First-principles data

* α-cristobalite SiO2(101) with 4.9 single silanols per nm², band of the O-H stretch of weakly hydrogen-bonded OH bonded to Si (the higher in wavenumber of 2 such; one mode per cell) at the reacting site before the step O-HfI3* + H2O → O-HfI2(OH)* + HI (earlier: HfI4 binds at O-H and loses I as HI), 1.6 nm² cell: DFT (PBEsol) ⟨d⟩ of the stretching bonds 0.977 Å